PET-MAD-S 1.6 (machine-learned potential) gives Zr2WGe2 [P4/mbm] an elastic constant C44 of 103.1 GPa, a Poisson's ratio (Hill average) of 0.216, a longitudinal speed of sound in a polycrystal of 5.351 km/s, a transverse speed of sound in a polycrystal of 3.219 km/s and an elastic Debye temperature of 406.6 K.
PBEsol+DMFT predicts that Y2TaNbPb2 [P-4m2] has a largest lasting moment of a d shell in the paramagnet of 0.119 μB, a largest instantaneous moment of a d shell of 1.733 μB and a mass enhancement of the quasiparticles of 1.024.